First-principles data

[r2SCAN+rVV10] bare (001) surface of monoclinic HfO2, surface O atom (bonded to 2 Hf, and to B of the adsorbate; level with the adsorbate-free surface's top heavy atom) beside intact adsorbed BCl3, 0.95 nm⁻² coverage (remark: the surface is metastable, as it has a lower form; at best metastable, as a reacted form is lower; a bond of the surface opens): shortest bond length O-Hf = 2.15 Å, longest bond length O-Hf = 2.22 Å, bond length O-B (to the adsorbate) = 1.38 Å